Computed values

* amorphous HfO2 with 6.7 OH per nm², S atom (bonded to H and C, and to Hf of the surface) of intact adsorbed EtSH, coverage 0.84 per nm²: HSE06 ΔSCF on r²SCAN+rVV10 geometries (remark: not checked against measurements; one small patch, and a learned potential made the glass) S 2p3/2 core-level shift relative to S bonded to H and C in gas-phase ethanethiol -0.82 eV
* O-precovered Ru(0001) (0.25 ML, hcp sites, 2×2), S atom (bonded to 3 Ru of the surface) of reacted COS (split into CO (on Ru) and S (on Ru)), areal coverage of 0.99 per square nanometer: PBEsol ΔSCF on r²SCAN+rVV10 geometries (remark: not checked against measurements; other products may be lower) S 2p3/2 BE shift (after adding the work function of the surface without adsorbates, reference: S attached to C in COS vapor) -3.78 eV
* Mo(110)-(2×1)-O (θ = 1/2, 3-fold hollow sites), S atom (bonded to 2 H, and to Mo of the surface) of intact adsorbed H2S, areal coverage of 0.89 per square nanometer: RPBE ΔSCF on r²SCAN+rVV10 geometries (remark: not checked against measurements; at best metastable, as a reacted form is lower) sulfur 2p3/2 core-electron binding energy shift (ΔCEBE) from S bonded to 2 H in gaseous H2S, after addition of the work function of the surface without adsorbate -1.20 eV